First-principles data

Task: estimate the DFT-HSE06 result for thulium pentaphosphide (P21/m).
Answer: undoped Seebeck coefficient with scattering by density of states (600 K) -314 μV/K and undoped Seebeck coefficient with scattering by density of states (900 K) -302 μV/K

Task: estimate the r2SCAN + spin-orbit coupling result for Bi2AlLiRb2 (Ibam) (remark: The undoped crystal's own electrons and holes change the coefficient by 10 μV/K or more up to 10¹⁸ per cm³ at 600 K and up to 10¹⁹ at 900 K, and the second set's often at heavier doping and lower temperature too. Those values hang on the gap, and on giving electrons and holes the same relaxation time. r2SCAN usually makes a gap too narrow. HSE06 gives these bands a gap of 0.55 eV).
Answer: undoped Seebeck coefficient with scattering by density of states (300 K) -899 μV/K, undoped Seebeck coefficient with scattering by density of states (600 K) -446 μV/K and undoped Seebeck coefficient with scattering by density of states (900 K) -253 μV/K

Q: What does r2SCAN + spin-orbit coupling give for InAu2CuO6 (C2/c) (remark: The undoped crystal's own electrons and holes change the coefficient by 10 μV/K or more up to 10¹⁹ per cm³ at 600 K and up to 10²⁰ at 900 K, and the second set's often at heavier doping and lower temperature too. Those values, of which some even have their sign reversed, hang on the gap, and on giving electrons and holes the same relaxation time. r2SCAN usually makes a gap too narrow. HSE06 gives these bands a gap of 1.81 eV; The holes are so heavy that they may hop rather than move in bands, which the calculation assumes)?
A: The undoped Seebeck coefficient with scattering by density of states (600 K) is -444 μV/K and the undoped Seebeck coefficient with scattering by density of states (900 K) is -269 μV/K.

Q: What does r2SCAN + spin-orbit coupling give for CsSb2S4 (P-1)?
A: The undoped Seebeck coefficient with scattering by density of states (900 K) is -612 μV/K.

Q: What does HSE06 + spin-orbit coupling give for MgNaSb (P4/nmm)?
A: The undoped Seebeck coefficient with scattering by density of states (900 K) is -180 μV/K.

Q: What does DFT-HSE06 give for TlDySe2 (R-3m)?
A: The undoped Seebeck coefficient with scattering by density of states (900 K) is 925 μV/K.

Task: estimate the r2SCAN + spin-orbit coupling result for lead diselenide (Pa-3) (remark: The undoped crystal's own electrons and holes change the coefficient by 10 μV/K or more up to 10¹⁸ per cm³ at 300 K, up to 10¹⁹ at 600 K and up to 10¹⁹ at 900 K, and the second set's often at heavier doping and lower temperature too. Those values hang on the gap, and on giving electrons and holes the same relaxation time. r2SCAN usually makes a gap too narrow. HSE06 gives these bands a gap of 0.32 eV).
Answer: undoped Seebeck coefficient with scattering by density of states (300 K) -197 μV/K, undoped Seebeck coefficient with scattering by density of states (600 K) -57 μV/K and undoped Seebeck coefficient with scattering by density of states (900 K) 34 μV/K

Q: What does r2SCAN + spin-orbit coupling give for InZn3CuS5 (P1) (remark: The undoped crystal's own electrons and holes change the coefficient by 10 μV/K or more up to 10¹⁸ per cm³ at 900 K, and the second set's often at heavier doping and lower temperature too. Those values hang on the gap, and on giving electrons and holes the same relaxation time. r2SCAN usually makes a gap too narrow. HSE06 gives these bands a gap of 2.18 eV)?
A: The undoped Seebeck coefficient with scattering by density of states (900 K) is -694 μV/K.

Task: estimate the r2SCAN + spin-orbit coupling result for CuSe2Cl (P21/c) (remark: The undoped crystal's own electrons and holes change the coefficient by 10 μV/K or more up to 10¹⁸ per cm³ at 600 K and up to 10¹⁹ at 900 K, and the second set's often at heavier doping and lower temperature too. Those values, of which some even have their sign reversed, hang on the gap, and on giving electrons and holes the same relaxation time. r2SCAN usually makes a gap too narrow. HSE06 gives these bands a gap of 1.52 eV).
Answer: undoped Seebeck coefficient with scattering by density of states (600 K) -515 μV/K and undoped Seebeck coefficient with scattering by density of states (900 K) -356 μV/K

Q: What does r2SCAN + spin-orbit coupling give for Bi2TeI (R-3m) (remark: The undoped crystal's own electrons and holes change the coefficient by 10 μV/K or more up to 10²⁰ per cm³ at 300 K, up to 10²⁰ at 600 K and up to 10²¹ at 900 K, and the second set's often at heavier doping and lower temperature too. Those values, of which some even have their sign reversed, hang on the overlap, and on giving electrons and holes the same relaxation time. r2SCAN can close a real gap. HSE06 gives these bands no gap)?
A: The undoped Seebeck coefficient with scattering by density of states (300 K) is -75 μV/K, the undoped Seebeck coefficient with scattering by density of states (600 K) is -43 μV/K and the undoped Seebeck coefficient with scattering by density of states (900 K) is -18 μV/K.

Q: What does r2SCAN + spin-orbit coupling give for C2H6Ag2N12 (C2/c) (remark: The undoped crystal's own electrons and holes change the coefficient by 10 μV/K or more up to 10¹⁸ per cm³ at 600 K and up to 10¹⁹ at 900 K, and the second set's often at heavier doping and lower temperature too. Those values hang on the gap, and on giving electrons and holes the same relaxation time. r2SCAN usually makes a gap too narrow. HSE06 gives these bands a gap of 1.70 eV)?
A: The undoped Seebeck coefficient with scattering by density of states (600 K) is 666 μV/K and the undoped Seebeck coefficient with scattering by density of states (900 K) is 460 μV/K.

Q: What does HSE06 + spin-orbit coupling give for WO3 (Pm-3m)?
A: The undoped Seebeck coefficient with scattering by density of states (900 K) is -823 μV/K.